DFT results

We ran r2SCAN on an O atom (bonded to 1 In and 2 Ga; 2.69 Å from the defect) at an O vacancy holding one H (charge +1; as H on metal; the missing O was bonded to 2 Ga and 1 Zn; nearest metals Ga at 1.7 Å, Zn at 2.2 Å, Ga at 2.2 Å, Zn at 2.8 Å and Ga at 3.2 Å) in non-crystalline In–Ga–Zn oxide with [In]:[Ga]:[Zn] = 2:3:1 (remark: such values missed their lab check; a learned potential made the glass; includes a lasting rearrangement of the glass) and found that its quadrupole coupling C_Q of ¹⁷O is 5.39 MHz and its field-gradient asymmetry η is 0.69.
When an O atom (bonded to 2 In and 1 Ga; 2.74 Å from the defect) at an O vacancy (charge +2; the missing O was bonded to 2 In and 1 Ga; nearest metals In at 2.2 Å, In at 2.2 Å, Ga at 2.9 Å, In at 3.1 Å and Ga at 3.2 Å) in amorphous InGaO_x (In/Ga = 2/1) is calculated with LAK on r2SCAN geometries (remark: such values missed their lab check; a learned potential made the glass), the quadrupole coupling C_Q of ¹⁷O is 4.87 MHz.
We ran HSE06 on r2SCAN geometries on an O atom (bonded to 1 Ga and 2 Zn at 1.83 to 1.93 Å) in non-crystalline In–Ga–Zn oxide with [In]:[Ga]:[Zn] = 1:3:6 (pristine structure from quench run 7) (remark: such values missed their lab check; a learned potential made the glass) and found that its quadrupole coupling C_Q of ¹⁷O is 4.12 MHz.
When an O atom (bonded to 3 In and 1 Zn; 3.26 Å from the defect) at interstitial H (charge +1; as a hydroxyl; nearest metals Zn at 2.2 Å, In at 2.6 Å, In at 2.7 Å, In at 2.7 Å and In at 2.9 Å) in amorphous InZnO_x (In/Zn = 1/1) is calculated with HSE06 on r2SCAN geometries (remark: such values missed their lab check; a learned potential made the glass), the quadrupole coupling C_Q of ¹⁷O is -2.15 MHz.
We ran r2SCAN on an O atom (bonded to 2 In and 1 Zn; to 2 In, 1 Ga and 1 Zn without the defect; 3.51 Å from the defect) at interstitial H (charge +1; as a hydroxyl; nearest metals Ga at 2.5 Å, In at 2.6 Å, In at 2.7 Å, In at 2.8 Å and In at 2.8 Å) in non-crystalline In–Ga–Zn oxide with [In]:[Ga]:[Zn] = 3:2:1 (remark: such values missed their lab check; a learned potential made the glass) and found that its quadrupole coupling C_Q of ¹⁷O is 4.10 MHz and its field-gradient asymmetry η is 0.42.
When an O atom (bonded to 1 Ga and 2 Zn; 3.65 Å from the defect) at an O vacancy (charge +2; the missing O was bonded to 1 In, 1 Ga and 1 Zn; nearest metals Ga at 2.4 Å, In at 2.5 Å, Zn at 2.6 Å, Ga at 2.8 Å and Zn at 3.3 Å) in amorphous InGaZnO4 of low density (5.24 g/cm³) is calculated with r2SCAN (remark: such values missed their lab check; a learned potential made the glass), the quadrupole coupling C_Q of ¹⁷O is 3.26 MHz and the field-gradient asymmetry η is 0.29.
We ran r2SCAN on an O atom (bonded to 1 In and 2 Zn; 3.89 Å from the defect) at interstitial H (charge -1; as H on metal; nearest metals Zn at 1.6 Å, In at 1.9 Å, In at 3.1 Å, In at 3.3 Å and Zn at 3.5 Å) in non-crystalline In–Ga–Zn oxide with [In]:[Ga]:[Zn] = 2:1:3 (remark: such values missed their lab check; a learned potential made the glass; usually not the lowest form at this charge) and found that its quadrupole coupling C_Q of ¹⁷O is 3.75 MHz and its field-gradient asymmetry η is 0.64.
When an O atom (bonded to 3 Ga at 1.86 to 2.07 Å) in non-crystalline In–Ga–Zn oxide with [In]:[Ga]:[Zn] = 1:4:1 (pristine structure from quench run 4) is calculated with HSE06 on r2SCAN geometries (remark: such values missed their lab check; a learned potential made the glass), the quadrupole coupling C_Q of ¹⁷O is 5.84 MHz.
We ran LAK on r2SCAN geometries on an O atom (bonded to 3 In; 3.67 Å from the defect) at an O vacancy (charge +2; the missing O was bonded to 3 In and 1 Ga; nearest metals Ga at 2.0 Å, In at 2.3 Å, In at 2.7 Å, In at 2.8 Å and In at 3.1 Å) in amorphous InGaO_x (In/Ga = 3/1) (remark: such values missed their lab check; a learned potential made the glass) and found that its quadrupole coupling C_Q of ¹⁷O is 5.14 MHz.
When an O atom (bonded to 3 In; 3.90 Å from the defect) at interstitial H (charge -1; as a hydroxyl; nearest metals In at 2.5 Å, In at 2.6 Å, In at 2.7 Å, In at 2.7 Å and In at 3.0 Å) in non-crystalline In–Ga–Zn oxide with [In]:[Ga]:[Zn] = 10:1:1 is calculated with LAK on r2SCAN geometries (remark: such values missed their lab check; a learned potential made the glass; it may ionize in a larger cell; metals trap two of the electrons, and in HSE06 such forms are almost never as stable as charge +1; includes a lasting rearrangement of the glass), the quadrupole coupling C_Q of ¹⁷O is 4.72 MHz.
When an O atom (bonded to 3 Ga; 3.33 Å from the defect) at interstitial H (charge +1; as a hydroxyl; nearest metals Zn at 2.3 Å, Ga at 2.4 Å, Zn at 2.8 Å, Ga at 3.0 Å and Ga at 3.1 Å) in amorphous GaZnO_x (Ga/Zn = 2/1) is calculated with r2SCAN (remark: such values missed their lab check; a learned potential made the glass), the quadrupole coupling C_Q of ¹⁷O is 5.67 MHz and the field-gradient asymmetry η is 0.49.
When an O atom (bonded to 1 Ga and 3 Zn; 3.59 Å from the defect) at an O vacancy (charge +2; the missing O was bonded to 2 Ga and 1 Zn; nearest metals Zn at 1.6 Å, Ga at 2.2 Å, Ga at 2.6 Å, Zn at 3.2 Å and Ga at 3.3 Å) in amorphous Ga-Zn oxide (Ga:Zn = 1:1) is calculated with LAK on r2SCAN geometries (remark: such values missed their lab check; a learned potential made the glass; includes a lasting rearrangement of the glass; the sign means little, as η is near 1), the quadrupole coupling C_Q of ¹⁷O is -1.81 MHz.
When an O atom (bonded to 2 Ga and 2 Zn; 3.00 Å from the defect) at interstitial H (charge -1; as H on metal; nearest metals Zn at 1.6 Å, Zn at 1.8 Å, Zn at 2.9 Å, In at 3.3 Å and Ga at 3.5 Å) in non-crystalline In–Ga–Zn oxide with [In]:[Ga]:[Zn] = 1:2:1 is calculated with HSE06 on r2SCAN geometries (remark: such values missed their lab check; a learned potential made the glass; usually not the lowest form at this charge; includes a lasting rearrangement of the glass), the quadrupole coupling C_Q of ¹⁷O is 2.85 MHz.
We ran HSE06 on r2SCAN geometries on an O atom (bonded to 3 Ga; 3.82 Å from the defect) at an O vacancy (charge 0; the missing O was bonded to 3 Ga; nearest metals Ga at 1.5 Å, In at 2.2 Å, Ga at 2.8 Å, Ga at 2.9 Å and Ga at 3.4 Å) in amorphous InGaO_x (In/Ga = 1/2) (remark: such values missed their lab check; a learned potential made the glass) and found that its quadrupole coupling C_Q of ¹⁷O is 6.00 MHz.
We ran r2SCAN on an O atom (bonded to 3 In and 1 Zn at 1.94 to 2.50 Å) in amorphous InZnO_x (In/Zn = 2/1) (pristine structure from quench run 7) (remark: such values missed their lab check; a learned potential made the glass) and found that its quadrupole coupling C_Q of ¹⁷O is -2.36 MHz and its field-gradient asymmetry η is 0.58.
When an O atom (neighbours Zn at 1.97 Å (which has 4 O), Zn at 2.07 Å (5 O), In at 2.08 Å (5 O), In at 2.29 Å (5 O); 2.93 Å from the defect) at an O vacancy (charge 0; the missing O was bonded to 1 In and 3 Zn; nearest metals Zn at 1.7 Å, Zn at 1.8 Å, In at 2.2 Å, Zn at 2.7 Å and In at 3.0 Å) in amorphous In-Zn oxide (In:Zn = 1:2) is calculated with LAK on r2SCAN geometries (remark: such values missed their lab check; a learned potential made the glass; it may ionize in a larger cell; includes a lasting rearrangement of the glass), the quadrupole coupling C_Q of ¹⁷O is -3.39 MHz and the field-gradient asymmetry η is 0.68.